| Formula | Space group | System | Theory | Remark | Result |
|---|---|---|---|---|---|
| non-crystalline Al₂SiO₅ | - | reaction Si-O + HF → Si-F + H-O of one molecule with one Si-O bond, at a representative 1.7 Å Si–O bond, with the attacked Si coordinated by 4 O, and the leaving O by 2 Si and 1 Al at 92° and 139° to that bond | rev-vdW-DF2 on r2SCAN+rVV10 geometries | barely checked against measurements; a learned potential made the glass; other bonds change too; probably about 0.2 eV too low, to judge by coupled cluster on molecules; the search is unsure in glasses with a metal; includes the molecule's move from another atom, where it may react more easily | E_TS − E(lowest state of the molecule beside the bond) 1.33 eV |
| clean (100)-oriented TiN surface | - | Cl atom (in ClMoO2; bonded to Mo, and to Ti of the surface) of the adsorbed product of the step MoO2Cl2 → MoO2Cl* + Cl*, at a coverage of 0.86/nm² | r2SCAN on r2SCAN+rVV10 geometries | the product may have lower forms | initial-state Bader charge of Cl (no core hole) -0.66 e; Bader atomic charge q(Cl) in the core-hole final state, hole charge counted -0.05 e; change in adsorbate Bader electron population from the ground state to the core-hole state (overestimates electron transfer) 0.65 |
| an adlayer of NH2 on Ni-terminated δ-Ni2Si(100) (axes b < a < c) | - | 1.05 nm² cell | rev-vdW-DF2 | not checked against measurements; the surface itself rearranges; at best metastable in rev-vdW-DF2; a forced packing, past saturation | E_form per adsorbate (mean, 15.3 nm⁻², reference states NH₃(g), H₂(g)) 0.39 eV |
| bare W(110) slab | - | reaction Hf(NMe2)4 → C8H23HfN4* + H* (by C-H scission; Hf(NMe2)4 = tetrakis(dimethylamido)hafnium) at a full inhibitor layer of pyrrole (bound by pyrrole → C4H4N* + ½ H2; 4.7 per nm²), 1.48 nm² surface unit cell | r2SCAN+rVV10 | an unconfirmed saddle | transition-state C–H distance (reacting atoms) 1.83 angstrom; transition-state H–W distance (reacting atoms) 1.99 angstrom; transition-state C–W distance (reacting atoms) 3.57 angstrom |
| the gas-phase dissociative electron attachment e⁻ + RhMe(CO)4 → Rh(CO)4⁻ + CH3 | - | - | B2GP-PLYP-D3(BJ)//ωB97X-D3(BJ) | not checked against measurements | thermodynamic energy threshold E_thr at 0 K -1.10 eV |
| a free-standing (101) film of 10 cation layers cut from polar orthorhombic (Pca21) ZrO2 | - | polar axis c, bare, faces named by its polarization as cut | r2SCAN+rVV10 | not checked against measurements; the film left that phase as it relaxed, and what it became depends on the search | surface excess energy per unit area relative to the parent crystal, averaged over both sides 1.909 J m⁻²; ΔE_tot w.r.t. the bulk P21/c phase 476.5 meV per cation; E_vac(P+ face) − E_vac(P− face) 0.00 eV |
| monoclinic hafnium oxide | - | interstitial Li atom, overall spin moment 1 μB when the defect charge is 0, 0 μB when it is -1 | DD-r2SCAN + one-dimensional multiphonon theory with HSE06 coupling | one charge is never the lowest (negative U); near or past the s-wave limit, so it only shows fast capture; such values missed their lab check badly, and real capture can be far faster | direct MPE electron capture cross section at 300 K (initial charge 0) 2.9e-14 cm² |
| oxygen vacancy (V_O) in amorphous indium gallium oxide with In:Ga = 1:5 | - | 180-atom supercell, sample 1, E_F at the CBM, referenced to ½O₂ | DD-PBE0 | a learned potential made the glass; not checked against measurements | sum of the lowest formation energy and the long-range migration barrier, charge +2 5.63 eV |
| In-Ga-Zn oxide (amorphous, 2:1:1 metal atomic ratio) | - | In atom (with a share of the trapped electrons; neighbours O at 2.08, 2.11, 2.21 and 2.27 Å; nearest metal In at 3.03 Å; 2.26 Å from the defect) at an O vacancy holding one H (charge -1; as H on metal; the missing O was bonded to 2 In and 1 Ga; nearest metals In at 1.9 Å, Ga at 2.1 Å, In at 2.3 Å, Zn at 2.7 Å and Zn at 3.2 Å) | r²SCAN | a learned potential made the glass; it may ionize in a larger cell; metals trap two of the electrons, and in HSE06 such forms are almost never as stable as charge +1 | defect-induced increase in the s-electron population of the atom's sphere 0.10 |
| a 2-atom W cluster on α-cristobalite SiO2(101) with 4.9 NH2 per nm² | - | lowest form found, unreacted with the surface | PBEsol | the same calculation in r2SCAN+rVV10 missed its lab check; rests on an intact structure that is metastable against reacting with the surface; the surface is metastable, as it has a lower form; the flat form isn't level | per-atom energy with the bulk metal as zero 5.41 eV; E_b/n relative to isolated gas-phase atoms (positive = bound) 3.73 eV |
| beryllium selenide (BeSe) | F4̄3m, No. 216 | (111) coherent twin boundary, ortho-twin, one boundary per 36 Å | HSE06 on r2SCAN geometries | not checked against measurements | calculated band gap of the perfect crystal 3.487 eV |
| Ni₂PSn | Pnma, No. 62 | r2SCAN-optimized geometry with lattice parameters b < c < a | HSE06 + Boltzmann transport with a constant mean free path | the same calculation in r2SCAN missed its lab check; so anisotropic that a polycrystal's value can lie far from the mean | apparent carrier concentration from the magnitude of the mean Hall coefficient at 295 K 5.40 ×10²² cm⁻³; Hall mobility per nm of mean free path at 295 K 0.755 cm2/V·s |